Simulation summary

r2SCAN on HSE06 geometries predicts that substitutional Au neighboring a vanadium interstitial in Si-I (charge 0, spin 1, about C3v symmetry, nucleus: V with 9 Si at 2.46 to 2.75 Å and 1 Au at 2.58 Å, part of the defect and with the most spin) (remark: transition-metal guests' couplings missed their lab check; the orbital term is left out, and may be large) has an isotropic ⁵¹V hyperfine coupling a of -31.5 MHz and an axial ⁵¹V hyperfine coupling b (A∥ = a + 2b) of -19.0 MHz.
PBEsol on HSE06 geometries predicts that a vanadium atom occupying a Si lattice site neighboring a H interstitial in 4H-SiC (4H polytype, charge 0, spin 1, on the quasi-cubic site of Si, about Cs symmetry, nucleus: V with 1 H at 1.74 Å and 5 C at 1.97 to 2.54 Å, part of the defect and with the most spin) (remark: transition-metal guests' couplings missed their lab check; the orbital term is left out, and may be large) has an isotropic ⁵¹V hyperfine coupling a of -91.7 MHz and an axial ⁵¹V hyperfine coupling b (A∥ = a + 2b) of 35.7 MHz.
PBEsol on HSE06 geometries predicts that a vanadium atom occupying a Hf lattice site in monoclinic HfO2 (charge 0, spin 1/2, about C1 symmetry, nucleus: V with 7 O at 1.84 to 2.34 Å, part of the defect and with the most spin) (remark: transition-metal guests' couplings missed their lab check; the orbital term is left out, and may be large) has an isotropic ⁵¹V hyperfine coupling a of -119 MHz and an axial ⁵¹V hyperfine coupling b (A∥ = a + 2b) of 90.8 MHz.
r2SCAN on HSE06 geometries gives a vanadium atom occupying a Ti lattice site in anatase (TiO2) (charge +2, spin 1/2, about C1 symmetry, nucleus: V with 6 O at 1.69 to 2.09 Å, part of the defect, 2.09 Å from the atom with the most spin) (remark: transition-metal guests' couplings missed their lab check; a lower, rearranged state exists) an isotropic ⁵¹V hyperfine coupling a of -16.2 MHz and an axial ⁵¹V hyperfine coupling b (A∥ = a + 2b) of 1.46 MHz.